DFT results

We ran DFT (r2SCAN) on a substitutional Ni impurity at the Pt site (next to 1 Mg and 11 Pt) in tetragonal MgPt8 (space group I4/mmm) (on 1 of 24 sublattice sites) and found that its cell length a is 8.320 Å, its cell length c is 3.920 Å, its average of the 12 shortest interatomic distances from the doping site is 2.750 Å and its ΔV_atom/V_atom is -0.910 %. When Ga2Al3As3Sb2 (space group Imm2) is calculated with hybrid DFT (HSE06), the cell length a is 4.157 Å, the b lattice parameter is 4.160 Å, the cell length c is 29.32 Å, the density ρ is 4.511 g cm⁻³, the average nearest-neighbor distance ⟨d_NN⟩ is 2.531 Å and the min. internuclear distance is 2.486 Å. When InGa7Te4S4 (space group P31m) is calculated with rVV10, the cell length a is 6.843 Å and the cell length c is 32.66 Å. We ran DFT-PBEsol on Cu substituting for Fe in Zr2VFe3 (space group R-3m) (1 in 12) and found that its cell length a is 5.050 Å, its cell length c is 11.40 Å, its average of the 12 shortest interatomic distances from the doping site is 2.695 Å and its ΔV_atom/V_atom is 0.227 %.